DFT results

crystal, symmetry, theory, remark, E_form [eV per atom], expt.
C6H8FNTe2, P41, r²SCAN+D3(BJ)-ATM, -, -0.03, -
Sc2RuAlO6 (scandium ruthenium aluminum oxide), R-3, r²SCAN, -, -2.91, -
LaRe2B2 (lanthanum rhenium boride), I4/mmm, HSE06, doubtful: it includes the strain energy of another functional's geometry, -0.26, -
Mg4Pd2GaAl, P-6, TPSS, doubtful: it includes the strain energy of another functional's geometry, -0.46, -
Zr2I5Br, Amm2, r²SCAN+D3(BJ), -, -1.46, -
Hg5CdS3Se3, P3m1, PBEsol, -, -0.24, -
CaZnO2 (calcium zinc oxide), Pmmn, r²SCAN, -, -2.36, -
dinickel phosphide, P42/mnm, OFR2, doubtful: it includes the strain energy of another functional's geometry, -0.09, Ni2P (P-62m): formation enthalpy = -44 kcal/mol (298 K)
CaLaCuS3, Cmcm, PBEsol, -, -1.70, -
SrScAg2Ga2 intermetallic, P-3m1, PBEsol, -, -0.46, -
AlBiTe (aluminum bismuth telluride), Pnma, PBEsol, -, -0.20, -
Ca2PI, P3m1, PBEsol, -, -1.44, -
Cs4RbKSb2, P-62m, r²SCAN, -, -0.55, -
HfRu4Zn2Ge (hafnium ruthenium zinc germanide), P4/mmm, r²SCAN, -, -0.31, -
Ag2PuCl6, C2/m, PBEsol, -, -1.19, -
Ta5Rh4Co intermetallic, P4/mmm, PBEsol, -, -0.41, -
Sr2Au6Pb intermetallic, Fm-3m, HSE06, doubtful: it includes the strain energy of another functional's geometry, -0.41, -
CuAu-ordered InGaSb2, P-4m2, PBEsol+D3, doubtful: it includes the strain energy of another functional's geometry, -0.09, -
Sc6C2N, C2/m, rSCAN, doubtful: it includes the strain energy of another functional's geometry, -0.92, -
Ba3Sc2ZrO9 (barium scandium zirconium oxide), P-3m1, vdW-DF-cx, doubtful: it includes the strain energy of another functional's geometry, -3.33, -
RuRhCo4 intermetallic, C2/m, r²SCAN, doubtful: it includes the strain energy of another functional's geometry, 0.40, -
Sc2GeN, P63/mmc, LDA, doubtful: it includes the strain energy of another functional's geometry, -1.56, -
BaSrHf2O6, I-42m, LDA, doubtful: it includes the strain energy of another functional's geometry, -3.76, -
SrLaInO4 (strontium lanthanum indium oxide), I4mm, WC, -, -2.64, -
TaRuNi4, F-43m, r²SCAN, -, -0.19, -
LiH3N3C3Se3Cl, R3m, HSE06, -, -0.14, -
Sb2STe2, C2/m, r²SCAN+D3(BJ), -, 0.02, -
Zn2SSe, Pmn21, PBEsol+D3(BJ), doubtful: it includes the strain energy of another functional's geometry, -0.72, -
ScBaO6I, P312, r²SCAN, -, -2.18, -
Sn3NbN (tin niobium nitride), Pm-3m, PET-OMat-S (machine-learned potential), -, 0.64, -
Ni2S2ClI, Pmm2, HSE06, doubtful: it includes the strain energy of another functional's geometry, -0.37, -
Co2Pd2Cu3, Imm2, HSE06, doubtful: it includes the strain energy of another functional's geometry, -0.13, -